DFT results

LiH [Fm-3m] was studied in vdW-DF3-opt2, where its Γ-point TO mode frequency equals 589 cm⁻¹. When LiH (Fm-3m) is measured, the zone-centre TO phonon is 587 cm⁻¹ (7Li isotope, infrared reflectivity). Within revPBE, gamma-CuI [F-43m] is found to have a Γ-point TO mode frequency of 109 cm⁻¹. As measured, it has a zone-centre TO phonon of 16.6 meV (zincblende, 4 K). Within DFT (PBEsol), zircon lutetium orthovanadate (remark: the highest polar mode's) is found to have a Γ-point TO mode frequency of 822 cm⁻¹. Within PBE+D3, stibnite antimony trisulfide [#62] (remark: the highest polar mode's) is found to have a Γ-point TO mode frequency of 325 cm⁻¹. scheelite-type BaMoO4 [I41/a] was studied in HSEsol (remark: the highest polar mode's), where its Γ-point TO mode frequency equals 841 cm⁻¹. cubic SrF2 [Fm-3m] was studied in vdW-DF-cx, where its Γ-point TO mode frequency equals 214 cm⁻¹. In experiments on SrF2 (Fm-3m), the zone-centre TO phonon is 217 cm⁻¹ (fluorite). Within HSE06+D3, T′-phase neodymium cuprate (remark: the highest polar mode's) is found to have a Γ-point TO mode frequency of 536 cm⁻¹. Within optB88-vdW, rock-salt silver fluoride [#225] is found to have a Γ-point TO mode frequency of 182 cm⁻¹. When AgF (Fm-3m) is measured, the zone-centre TO phonon is 176 cm⁻¹ (low temperature). Within r2SCAN+rVV10, TbMnO3 [Pnma] (remark: the highest polar mode's) is found to have a Γ-point TO mode frequency of 596 cm⁻¹. Within r2SCAN0, tetragonal sodium thioantimonate [#114] (remark: the highest polar mode's) is found to have a Γ-point TO mode frequency of 412 cm⁻¹. K3SbS4 [Cmc21] was studied in HSEsol (remark: the highest polar mode's), where its Γ-point TO mode frequency equals 390 cm⁻¹. Within PBE+D3, rock-salt YbS [Fm-3m] is found to have a Γ-point TO mode frequency of 239 cm⁻¹. Experiment gives it a zone-centre TO phonon of 199 cm⁻¹ (IR). rock-salt rubidium bromide [#225] was studied in r2SCAN0, where its Γ-point TO mode frequency equals 88.5 cm⁻¹. Experiment gives RbBr (Fm-3m) a zone-centre TO phonon of 89.7 cm⁻¹. galena (lead sulfide) [#225] was studied in optB88-vdW, where its Γ-point TO mode frequency equals 61.1 cm⁻¹. Experimentally, it has a zone-centre TO phonon of 64.9 cm⁻¹ (infrared absorption maximum). rock-salt strontium sulfide was studied in AM05, where its Γ-point TO mode frequency equals 177 cm⁻¹. In the lab, it shows a zone-centre TO phonon of 194 cm⁻¹ (NaCl type). zinc-blende aluminum nitride was studied in MS2, where its Γ-point TO mode frequency equals 665 cm⁻¹. In experiments on AlN (F-43m), the zone-centre TO phonon is 655 cm⁻¹ (zincblende). Within RPBE, rock-salt magnesium sulfide is found to have a Γ-point TO mode frequency of 210 cm⁻¹. Experiment gives it a zone-centre TO phonon of 251 cm⁻¹ (NaCl type). Within DFT (r2SCAN), Ba2CuTeO6 [#12] (remark: the highest polar mode's) is found to have a Γ-point TO mode frequency of 696 cm⁻¹. Within DFT-LDA, BaMnO3 [P63mc] (remark: the highest polar mode's) is found to have a Γ-point TO mode frequency of 624 cm⁻¹. perovskite KCoF3 [Pm-3m] was studied in vdW-DF2 (remark: the highest polar mode's), where its Γ-point TO mode frequency equals 393 cm⁻¹. γ-copper(I) bromide [#216] was studied in hybrid DFT (HSE06), where its Γ-point TO mode frequency equals 126 cm⁻¹. As measured, it has a zone-centre TO phonon of 128 cm⁻¹ (zincblende, k = 0). zinc-blende gallium phosphide [#216] was studied in revPBE, where its Γ-point TO mode frequency equals 339 cm⁻¹. When GaP (F-43m) is measured, the zone-centre TO phonon is 367.3 cm⁻¹ (sphalerite, 298 K, Raman scattering). Within B3LYP, tetragonal bismuth oxybromide [#129] (remark: it relaxed far from the starting structure; the highest polar mode's) is found to have a Γ-point TO mode frequency of 503 cm⁻¹. gahnite (zinc aluminate) was studied in HSEsol (remark: the highest polar mode's), where its Γ-point TO mode frequency equals 673 cm⁻¹. Within optB88-vdW, EuF2 [Fm-3m] is found to have a Γ-point TO mode frequency of 177 cm⁻¹. When it is measured, the zone-centre TO phonon is 194 cm⁻¹ (fluorite, infrared-active F1u mode). calcium fluoride (CaF2) [#225] was studied in r2SCAN0, where its Γ-point TO mode frequency equals 271 cm⁻¹. Measurements on it find a zone-centre TO phonon of 257 cm⁻¹ (infrared-active mode). Within PBE+D3, scheelite-type barium tungstate [#88] (remark: the highest polar mode's) is found to have a Γ-point TO mode frequency of 791 cm⁻¹. cubic strontium titanate was studied in DFT (PBE) (remark: the highest polar mode's), where its Γ-point TO mode frequency equals 509 cm⁻¹. zinc-blende ZnSe was studied in BLYP, where its Γ-point TO mode frequency equals 179 cm⁻¹. As measured, it has a zone-centre TO phonon of 213 cm⁻¹ (cubic, 298 K, Raman scattering). geikielite (MgTiO3) [R-3] was studied in revPBE+D3 (remark: the highest polar mode's), where its Γ-point TO mode frequency equals 703 cm⁻¹. Within hybrid DFT (HSE06), rock-salt titanium nitride is found to have a Γ-point TO mode frequency of 550 cm⁻¹. Within DFT (PBEsol), YAG (Y3Al5O12) [Ia-3d] (remark: the highest polar mode's) is found to have a Γ-point TO mode frequency of 775 cm⁻¹.